Computed values

Task: estimate the PBEsol result for Mg substituting for In (site 3 of 4) in In4Sn3O12 (P1) (1 in 8).
Answer: substitution energy E_sub -0.2 eV